Calculated properties

Q: What does HISS+SOC give for monoclinic Pt₂BrCl₅I₂ (Cm, monoclinic) (remark: doubtful: it includes the strain energy of another functional's geometry)?
A: The enthalpy of mixing ΔH_mix from the C2/m end members PtCl₃I and PtBr₃I is -12.38 meV/atom.

Task: estimate the HSE06+D3(BJ) result for Pt2Br5ClI2 (Cm) (remark: doubtful).
Answer: enthalpy of mixing ΔH_mix from the C2/m end members PtCl₃I and PtBr₃I 10.20 meV/atom

Q: What does HISS+SOC give for PtBr2ClI (C2/m) (remark: doubtful: it includes the strain energy of another functional's geometry)?
A: The enthalpy of mixing ΔH_mix from the C2/m end members PtCl₃I and PtBr₃I is 22.39 meV/atom.